{"compound": "hydroxylated (001) face of monoclinic-phase HfO2 with bridge-bonded OH at an areal density of 7.6 nm⁻²", "system": "band of the bend of OH bonded to two Hf (the 2nd highest in wavenumber of 4 such; one mode per cell) at the reacting site after the step O-H* + HfCl4 → O-HfCl3* + HCl, 1.1 nm² per periodic cell", "method": "GGA-PBEsol", "remark": "not checked against measurements; the product may have lower forms", "integrated IR absorption intensity per cell, polarised along the surface normal [km/mol]": 0.7}
{"compound": "glassy InGaZnO4", "system": "In atom (neighbours O at 2.05, 2.12, 2.23 and 2.29 Å; nearest metal Zn at 3.17 Å; 3.93 Å from the defect) at an O vacancy holding one H (charge 0; as H on metal; the missing O was bonded to 3 In; nearest metals In at 2.0 Å, In at 2.2 Å, In at 2.3 Å, Zn at 3.1 Å and In at 3.1 Å)", "method": "HSE06 on r²SCAN geometries", "remark": "not checked against measurements; a learned potential made the glass; the structure isn't a minimum in HSE06; it may ionize in a larger cell; this method's Ga and In couplings were 30 to 70% too small in two measured radicals; the isotropic part lacks core polarization; this form is never the stable one in HSE06", "Fermi contact term for ¹¹⁵In [MHz]": 799, "principal hyperfine parameter Aii of ¹¹⁵In (smallest in magnitude) [MHz]": 770, "intermediate-magnitude principal value of the ¹¹⁵In hyperfine tensor [MHz]": 774, "principal value of A(¹¹⁵In) with the largest magnitude [MHz]": 853}
{"compound": "gaseous CuC7H12N3 in the saturated vapor over solid Cu2(C7H12N3)2 (C7H12N3 has SMILES C1CN=C2[N-]CCCN2C1)", "system": "molecular crystal, sp. gr. P21/c, Z(primitive) = 2", "method": "PBE0-D4//rev-vdW-DF2", "remark": "the same calculation in rev-vdW-DF2 missed its lab check on differences between like compounds; melting and decomposition are ignored; this method overstates metal-organics' vapor pressures, on average over tenfold", "vapour-phase mole fraction at the temperature where the vapour pressure reaches 1 Torr": 3.3e-14}
{"compound": "hexagonal Ru (elemental ruthenium)", "space_group": "P6_3/mmc", "system": "Mo on a lattice site, 96-atom host supercell", "method": "r²SCAN", "Bader charge on Mo [e]": 0.83, "shortest molybdenum-ruthenium distance [Å]": 2.65, "distance of the molybdenum atom from its nominal lattice position [Å]": 0.00, "CN(Mo)": 12, "defect relaxation volume [Å³]": 2.0, "minimum eigenvalue of the force-dipole tensor [eV]": 3.9}
{"compound": "Mg_Si in CoSi2(110) (Co/Si-terminated, site depth 3.8 Å)", "method": "rev-vdW-DF2", "remark": "this method missed its lab check on pure metals", "Mg_Si defect formation energy with chemical potentials from solid Mg and solid Si [eV]": 1.13}
{"compound": "cubic ordered Ga0.75Al0.25P", "space_group": "P-43m", "system": "substitutional Ba impurity at the Al site, chemically ordered alloy", "method": "DD-RSH-CAM", "remark": "a further charge may be stable; this method missed its lab check", "lowest stable defect charge state [e]": -1}
{"compound": "zinc blende Al0.67Sc0.33N with Ca on 4.17% of the cation sites and Hf on 4.17% of the cation sites", "system": "stress-free, one quasi-random Al28Sc16Hf2Ca2N48 cell", "method": "GGA-PBEsol", "remark": "not checked against measurements", "energy relative to the wurtzite phase [meV per formula unit]": 120.6}
{"compound": "isolated Cu_ad on Ag(111) (biaxial tension, ε = 1.5%)", "method": "RPBE", "remark": "the same calculation in r2SCAN+rVV10 missed its lab check on metal adatoms", "E_ads (vs. isolated atom, negative = bound) [eV]": -1.968}